Simulation summary

Task: estimate the HISS result for the (001) facet of monoclinic ordered Ga$_{0.5}$Al$_{0.5}$P (P2$_{1}$/m, monoclinic) (19.3 Å thick film) (remark: doubtful: it includes the strain energy of another functional's geometry).
Answer: E$_{surf}$ 0.52 J/m2

Q: What does DFT (LDA) give for the (100) facet of orthorhombic NiSeSi (Pca2$_{1}$, orthorhombic) (8.5 Å thick film) (remark: doubtful: it includes the strain energy of another functional's geometry)?
A: The E$_{surf}$ is 1.07 J/m2.

Q: What does TM give for the (110) facet of cubic BaInPd (P2$_{1}$3, cubic) (10.1 Å thick film) (remark: doubtful: it includes the strain energy of another functional's geometry)?
A: The E$_{surf}$ is 0.71 J/m2.

Q: What does HSE03 give for the (100) facet of monoclinic Ag$_{2}$Au$_{3}$Pt$_{2}$ (C2/m, monoclinic) (9.5 Å thick film) (remark: doubtful: it includes the strain energy of another functional's geometry)?
A: The E$_{surf}$ is 1.25 J/m2.

Task: estimate the DFT-r2SCAN result for the (001) surface of AgCu3 (P4/nmm) (13.7 Å film).
Answer: E$_{surf}$ 0.96 J/m2

Q: What does PET-OMAD-S (machine-learned potential) give for the (100) facet of tetragonal La$_{5}$RuSe$_{4}$ (I4/m, tetragonal) (9.5 Å thick film)?
A: The E$_{surf}$ is 0.73 J/m2.

Task: estimate the DFT (LDA) result for the (100) facet of monoclinic CuPdSr$_{3}$ (P2$_{1}$/m, monoclinic) (14.1 Å thick film) (remark: doubtful: it includes the strain energy of another functional's geometry).
Answer: E$_{surf}$ 0.72 J/m2

Q: What does DFT-HSE06 give for the (100) facet of orthorhombic BeHg$_{2}$Te$_{3}$ (Cmc2$_{1}$, orthorhombic) (13.1 Å thick film)?
A: The E$_{surf}$ is 0.11 J/m2.